According to PBEsol, SrEuAg2Cu2Ge4 in C222 has an enthalpy of mixing ΔH_mix from the I4̄m2 end members SrAgCuGe₂ and EuAgCuGe₂ of 2.441 meV per atom, a VRH Poisson's ratio of 0.282, a longitudinal wave speed cL in a polycrystal of 4.248 km/s, a polycrystalline transverse sound velocity of 2.340 km/s and a ΘD (elastic) of 290.8 K.